Calculated properties

ordered FeS₀.₅Se₀.₅ [No. 11] was studied in rVV10 (remark: doubtful), where its lowest zone-center optical phonon frequency (negative if imaginary) equals 102.4 cm^-1.

Within PET-MAD-S 1.6 (machine-learned potential), IrPdGe [P4/nmm] is found to have a lowest zone-center optical phonon frequency (negative if imaginary) of 50.70 cm^-1.

SnSi2Ge3 [P3m1] was studied in SevenNet-l3i5 (machine-learned potential), where its lowest zone-center optical phonon frequency (negative if imaginary) equals 53.31 cm^-1.

TiCrH [No. 38] was studied in MACE-MPA-0 (machine-learned potential), where its lowest zone-center optical phonon frequency (negative if imaginary) equals 158.7 cm^-1.